| Formula | Space group | Method | Remark | Result | experiment |
|---|---|---|---|---|---|
| Na<sub>4</sub>InRh<sub>3</sub>Se<sub>8</sub> | R-3m | HSE06 | - | density 5.604 g/cm3; mean nearest-neighbor separation 2.656 Å; length of lattice vector a 7.629 Å; c-axis lattice parameter 20.24 Å; average distance from Rh to its 6 nearest neighbors 2.524 Å; average distance from In to its 6 nearest neighbors 2.702 Å | - |
| TiMo<sub>2</sub>NbTe<sub>4</sub>Se<sub>4</sub> | Pm | r2SCAN+rVV10 | - | density 6.690 g/cm3; mean nearest-neighbor separation 2.605 Å; length of lattice vector a 6.079 Å; b-axis lattice constant 3.475 Å; c-axis lattice parameter 13.62 Å; interaxial angle β in the conventional cell 90.07 degrees | - |
| Mg2NH | Fd-3m | HSE06 | - | density 2.391 g/cm3; mean nearest-neighbor separation 2.163 Å; length of lattice vector a 8.908 Å; average distance from H to its 6 nearest neighbors 2.384 Å | - |
| GaAl7Sb2As6 | Pmm2 | HSE06 | - | density 4.042 g/cm3; mean nearest-neighbor separation 2.486 Å; length of lattice vector a 4.101 Å; b-axis lattice constant 8.211 Å; c-axis lattice parameter 11.61 Å; average distance from As to its 4 nearest neighbors 2.486 Å | - |
| Ag2Co6CuIrAl6 | I4mm | r²SCAN | - | density 7.714 g/cm3; mean nearest-neighbor separation 2.517 Å; length of lattice vector a 4.317 Å; c-axis lattice parameter 22.80 Å; average distance from Cu to its 10 nearest neighbors 2.556 Å; average distance from Ir to its 10 nearest neighbors 2.561 Å | - |
| CuPd5AuSn | Amm2 | r²SCAN | - | density 12.23 g/cm3; mean nearest-neighbor separation 2.714 Å; length of lattice vector a 4.589 Å; b-axis lattice constant 5.705 Å; c-axis lattice parameter 9.454 Å; average distance from Cu to its 12 nearest neighbors 2.799 Å | - |
| Pd<sub>6</sub>Cu<sub>6</sub>InSn<sub>2</sub> | C2/m | r²SCAN | - | density 10.29 g/cm3; mean nearest-neighbor separation 2.628 Å; length of lattice vector a 8.389 Å; b-axis lattice constant 11.96 Å; c-axis lattice parameter 5.976 Å; interaxial angle β in the conventional cell 132.4 degrees | - |
| Hf2MoO6 | C2/m | r²SCAN | - | density 9.179 g/cm3; mean nearest-neighbor separation 2.064 Å; b-axis lattice constant 3.300 Å; c-axis lattice parameter 4.037 Å; interaxial angle β in the conventional cell 104.9 degrees; average distance from Hf to its 7 nearest neighbors 2.141 Å | - |
| rock-salt BaO | Fm-3m | HSE06+D3 | - | density 6.091 g/cm3; mean nearest-neighbor separation 2.755 Å; length of lattice vector a 5.509 Å; average distance from Ba to its 4 nearest neighbors 2.755 Å | density = 6.09 g/cm³ (halite, calculated from molar volume), a = 5.53 Å (rock salt) |
| LaCoBC | Cc | r²SCAN | - | density 6.437 g/cm3; mean nearest-neighbor separation 1.911 Å; length of lattice vector a 5.574 Å; b-axis lattice constant 5.592 Å; c-axis lattice parameter 7.467 Å; interaxial angle β in the conventional cell 102.0 degrees | - |
| W<sub>5</sub>Ta<sub>4</sub> | I4/mmm | r²SCAN | - | density 18.10 g/cm3; mean nearest-neighbor separation 2.761 Å; length of lattice vector a 9.689 Å; c-axis lattice parameter 3.212 Å; average distance from Ta to its 8 nearest neighbors 2.809 Å | - |
| Sr<sub>3</sub>Al<sub>3</sub>SiGeNbO<sub>14</sub> | P3 | r²SCAN | - | density 4.230 g/cm3; mean nearest-neighbor separation 1.835 Å; length of lattice vector a 8.284 Å; c-axis lattice parameter 5.029 Å; average distance from Ge to its 4 nearest neighbors 1.754 Å; average distance from Si to its 4 nearest neighbors 1.634 Å | - |
| Y<sub>4</sub>AlFe<sub>3</sub>I<sub>4</sub> | Cm | rev-vdW-DF2 | - | density 5.543 g/cm3; mean nearest-neighbor separation 2.747 Å; length of lattice vector a 24.30 Å; b-axis lattice constant 3.956 Å; c-axis lattice parameter 6.870 Å; interaxial angle β in the conventional cell 106.3 degrees | - |
| IrRh<sub>3</sub>Co<sub>4</sub>Al<sub>8</sub> | P4/mmm | r²SCAN | doubtful | density 7.949 g/cm3; mean nearest-neighbor separation 2.512 Å; length of lattice vector a 5.841 Å; c-axis lattice parameter 5.832 Å; average distance from Rh to its 8 nearest neighbors 2.539 Å; average distance from Ir to its 8 nearest neighbors 2.552 Å | - |
| ordered Hf<sub>0.5</sub>Zr<sub>0.25</sub>Ti<sub>0.25</sub>PdGe<sub>2</sub> | I4mm | r²SCAN | - | density 9.286 g/cm3; mean nearest-neighbor separation 2.661 Å; length of lattice vector a 5.461 Å; c-axis lattice parameter 18.02 Å; average distance from Ti to its 12 nearest neighbors 2.902 Å; average distance from Zr to its 12 nearest neighbors 2.915 Å | - |
| Hf<sub>5</sub>MoCu<sub>2</sub> | Fmmm | PBEsol | - | density 12.97 g/cm3; average distance from Mo to its 14 nearest neighbors 3.070 Å | - |
| Na3LiPtO4 | Cm | r²SCAN | - | density 4.899 g/cm3; mean nearest-neighbor separation 2.029 Å; length of lattice vector a 9.840 Å; b-axis lattice constant 4.519 Å; c-axis lattice parameter 7.032 Å; interaxial angle β in the conventional cell 133.4 degrees | - |
| In<sub>2</sub>ZrBr<sub>6</sub> | R-3 | r2SCAN+rVV10 | - | density 4.632 g/cm3; mean nearest-neighbor separation 2.777 Å; length of lattice vector a 7.495 Å; c-axis lattice parameter 17.69 Å; average distance from In to its 9 nearest neighbors 3.565 Å | - |
| CaAl<sub>2</sub>Se<sub>2</sub>Te<sub>2</sub> | Cccm | HSE06 | - | density 4.158 g/cm3; mean nearest-neighbor separation 2.581 Å; length of lattice vector a 6.506 Å; b-axis lattice constant 11.36 Å; c-axis lattice parameter 10.96 Å; average distance from Ca to its 8 nearest neighbors 3.330 Å | - |
| ordered Zn<sub>0.75</sub>Cd<sub>0.25</sub>S<sub>0.25</sub>Se<sub>0.5</sub>Te<sub>0.25</sub> | Pm | PBEsol | - | density 5.366 g/cm3; mean nearest-neighbor separation 2.437 Å; length of lattice vector a 7.070 Å; b-axis lattice constant 4.083 Å; c-axis lattice parameter 7.122 Å; interaxial angle β in the conventional cell 109.5 degrees | - |
| BaMgAu<sub>2</sub>Cd | C2 | r²SCAN | - | density 8.709 g/cm3; mean nearest-neighbor separation 2.913 Å; length of lattice vector a 6.354 Å; b-axis lattice constant 19.03 Å; c-axis lattice parameter 7.066 Å; interaxial angle β in the conventional cell 116.6 degrees | - |
| Sr<sub>2</sub>LaFeO<sub>6</sub> | Fm-3m | HSE06 | not the ground state | density 5.497 g/cm3; mean nearest-neighbor separation 2.106 Å; length of lattice vector a 8.258 Å; average distance from Sr to its 12 nearest neighbors 2.928 Å | - |
| ordered RuSi<sub>0.125</sub>Ge<sub>0.875</sub> | R3 | HSE06 | - | density 10.04 g/cm3; mean nearest-neighbor separation 2.427 Å; length of lattice vector a 6.816 Å; c-axis lattice parameter 16.59 Å; average distance from Si to its 13 nearest neighbors 2.759 Å; average distance from Ge to its 13 nearest neighbors 2.775 Å | - |
| ordered GaP<sub>0.4</sub>As<sub>0.4</sub>Sb<sub>0.2</sub> | Cm | r²SCAN | - | density 4.968 g/cm3; mean nearest-neighbor separation 2.418 Å; length of lattice vector a 13.29 Å; b-axis lattice constant 4.011 Å; c-axis lattice parameter 9.828 Å; interaxial angle β in the conventional cell 119.5 degrees | - |
| Ti<sub>2</sub>RuFe<sub>2</sub>IrZnGa | I2<sub>1</sub>2<sub>1</sub>2<sub>1</sub> | PBEsol | - | density 10.16 g/cm3; mean nearest-neighbor separation 2.553 Å; length of lattice vector a 5.924 Å; b-axis lattice constant 5.924 Å; c-axis lattice parameter 11.84 Å; average distance from Ga to its 8 nearest neighbors 2.560 Å | - |
| Cs<sub>2</sub>AgAuBr<sub>6</sub> | I4/mmm | r²SCAN | - | density 5.071 g/cm3; mean nearest-neighbor separation 2.772 Å; length of lattice vector a 7.681 Å; c-axis lattice parameter 11.66 Å; average nearest-neighbor distance for bromine atoms 2.499 Å | - |
| Nb<sub>2</sub>Ru<sub>2</sub>CN | Imma | r²SCAN | - | density 9.458 g/cm3; mean nearest-neighbor separation 2.081 Å; length of lattice vector a 4.320 Å; b-axis lattice constant 4.323 Å; c-axis lattice parameter 15.57 Å; average distance from N to its 6 nearest neighbors 2.168 Å | - |
| PbSn<sub>3</sub>Se<sub>4</sub> | Cmmm | PBEsol | - | density 6.808 g/cm3; mean nearest-neighbor separation 2.976 Å; length of lattice vector a 8.472 Å; b-axis lattice constant 11.97 Å; c-axis lattice parameter 4.229 Å; average distance from Se to its 6 nearest neighbors 2.993 Å | - |
| Al2InGa3PAs5 | R3 | HSE06 | - | density 4.665 g/cm3; mean nearest-neighbor separation 2.446 Å; length of lattice vector a 6.969 Å; c-axis lattice parameter 19.89 Å; average distance from In to its 4 nearest neighbors 2.594 Å; average distance from Al to its 4 nearest neighbors 2.437 Å | - |
| PdNb2Se2S4 | C2/m | r2SCAN+D3(BJ) | - | density 5.304 g/cm3; mean nearest-neighbor separation 2.425 Å; length of lattice vector a 12.14 Å; b-axis lattice constant 3.301 Å; c-axis lattice parameter 9.951 Å; interaxial angle β in the conventional cell 114.8 degrees | - |
| YbNi<sub>2</sub>AsP | Fmm2 | r²SCAN | - | density 8.903 g/cm3; mean nearest-neighbor separation 2.413 Å; average distance from P to its 5 nearest neighbors 2.275 Å; average distance from As to its 5 nearest neighbors 2.372 Å | - |
| Mg2CdHg5S8 | I-42m | HSE06 | - | density 5.878 g/cm3; mean nearest-neighbor separation 2.520 Å; length of lattice vector a 5.873 Å; c-axis lattice parameter 23.27 Å; average distance from Cd to its 4 nearest neighbors 2.549 Å; average distance from Hg to its 4 nearest neighbors 2.564 Å | - |